Ag₂CdSnS₄ (I-42m), same cell size and shape as Ag₂ZnSnS₄
functional: hybrid DFT (HSE06)
calculated band-gap energy: 1.43 eV

alpha-zinc pyrovanadate (C2/c), uniaxial [001] strain of -1.5%, laterally clamped
functional: DFT (LDA)
calculated lowest direct band-gap energy E_dir: 2.485 eV

Ca2Rh3In (R-3m)
functional: DFT-PBEsol
DOS near EF (about ±0.2 eV): 0.677 states/eV per atom
G_VRH: 46.38 GPa
Hill Young's modulus EH: 122.5 GPa
second-order elastic constant C11: 179.1 GPa
second-order elastic constant C12: 78.41 GPa
second-order elastic constant C13: 77.39 GPa

CaCu₂AlS₄ (I-42m), same cell size and shape as CaAg₂AlS₄
functional: PBEsol+D3(BJ)+SOC
remark: doubtful: the average over energy may be far from the value at the Fermi level itself, and can even change the other way
DOS near EF (about ±0.2 eV): 0.378 states/eV per atom

Si₇C (Amm2), applied [100]–[001] shear of +2.25%
functional: DFT (r2SCAN)
nearest-neighbor distance averaged over all atoms: 2.139 Å
shortest C–neighbor distance in the first coordination shell: 1.994 Å
longest C bond length in the first coordination shell: 2.169 Å

thenardite-type cadmium orthosilicate
functional: DFT-PBEsol
formation enthalpy: -1.88 eV atom⁻¹

Sr2Bi2O7 (Imma)
functional: DFT-PBEsol
K0: 113 GPa

Mo2SSeTe2 (R3m)
functional: r2SCAN+rVV10
calculated lowest direct band-gap energy E_dir: 1.018 eV

TaAlB (Cmcm)
functional: r2SCAN+SOC
DOS near EF (about ±0.2 eV): 0.314 states/eV per atom

Ta2AlCo5 (C222), -1.2% uniaxial strain along [100]
functional: EAM (force field)
average volume per atom: 13.0 Å³/atom

Ti₃Si₄ (I4/mmm)
functional: DFT (r2SCAN)
calculated band-gap energy: 0.00 eV

SrMn₂P₂ (P-3m1)
functional: PET-OMat-S (machine-learned potential)
average volume per atom: 18.2 Å³/atom

Mn₂CoZn (P4mm), 10 GPa
functional: DFT (r2SCAN)
dilatation ΔV/V: -12.48 %

ilmenite-type MgSnO3 (R-3)
functional: DFT (LDA)
mean electronic dielectric constant ε∞: 3.814
orientationally averaged refractive index in the long-wavelength limit: 1.953
Δn (ne − no): -0.093

Be₄SeO₃ (P-43m)
functional: DFT-PBEsol
remark: doubtful
mean electronic dielectric constant ε∞: 4.249
orientationally averaged refractive index in the long-wavelength limit: 2.061

Li₂AuI (Fm-3m)
functional: SCAN+rVV10
formation enthalpy: -0.71 eV atom⁻¹

PbSi7C2Ge6 (Imm2), +1.6% uniaxial strain along [001], other dimensions held
functional: DFT (r2SCAN)
lowest optical-branch frequency at the BZ center (negative for an imaginary mode): 36.96 cm^-1

InGa₄N₂As₃ (R3m)
functional: DFT (r2SCAN)
calculated band-gap energy: 0.00 eV

Sb₂SnSe₅ (P1), (001) biaxial strain, ε = -2.4%
functional: HISS
calculated lowest direct band-gap energy E_dir: 2.486 eV

CoNi₅ (P2/m)
functional: DFT-PBEsol
net spin moment: 0.83 μB/atom

aluminum niobate (AlNbO₄) (I-4m2), initialized in the I-4m2 phase
functional: hybrid DFT (HSE06)
remark: doubtful
effective mass of electrons: 0.56 m_0

HfTaIr₄Zn₂ (P4/mmm)
functional: PET-OMat-S (machine-learned potential)
remark: without LO-TO splitting
highest-frequency Γ mode without LO–TO splitting: 200 cm^-1

V₃WSi₂ (Fmm2)
functional: DFT (r2SCAN)
electron-phonon interaction constant lambda: 0.879
average distance an electron travels between collisions at 300 K: 1.813 nm

TiPTe (Immm)
functional: DFT-PBEsol
K0: 106 GPa